First-principles data

At the HISS level, V_O–Cl complex near the a-SiO₂/a-InGaZnO₄ interface (2.2 Å into the amorphous InGaZnO4 from interface 1) (remark: one site in one model; a lower structure may be missing; not checked against measurements) shows a binding energy of Cl relative to a free Cl atom (positive if bound), Fermi level at the VBM of amorphous InGaZnO₄ of 0.68 eV and an E_bind of Cl (isolated-atom reference, positive = stable against loss of the atom), E_F at mid-gap of amorphous InGaZnO₄ of 2.46 eV.
According to r2SCAN, an O vacancy with added Cl near the interface of amorphous Al2O3 on amorphous InGaZnO4 (1.2 Å into the amorphous Al2O3 from interface 1) (remark: one site in one model; includes a wider rearrangement of the stack; not checked against measurements) has a binding energy E_b referenced to an isolated Cl atom, positive for a bound state, with the defect charge unchanged at +1 of 3.92 eV.
At the r2SCAN level, an As dangling bond (backed by one Al, one Ga and one In) with added Cl near the interface of Al2O3 on As-terminated In0.5Ga0.5As(001) (0.8 Å into the In0.5Ga0.5As from interface 2, the lower As-terminated (001) face of In0.5Ga0.5As against Al2O3) (remark: one site in one model; the site was built around H, so may be tight; a lower structure may be missing; the passivant doesn't stay bonded at the defect; the defect moves or rebonds away from this site; not checked against measurements) shows a binding energy E_b referenced to an isolated Cl atom, positive for a bound state, with the defect charge unchanged at -1 of 2.96 eV.
According to HSE06, a Ge DB (back bonds: 2 Ge, 1 O) + Cl near the SiO₂/Ge(001) interface (0.6 Å into the Ge from interface 1) (remark: one site in one model; the site was built around H, so may be tight; a lower structure may be missing; not checked against measurements) has a binding energy E_b referenced to an isolated Cl atom, positive for a bound state, with the defect charge unchanged at 0 of 2.70 eV, a dissociation energy to release a free Cl atom with the Fermi level at the VBM of Ge (positive if bound) of 2.56 eV, a chlorine binding energy referenced to the free atom for a Fermi level in the middle of the germanium band gap (positive when bound) of 2.40 eV and a binding energy relative to an isolated Cl atom with the Fermi level at the Ge conduction band minimum (positive = bound) of 2.07 eV.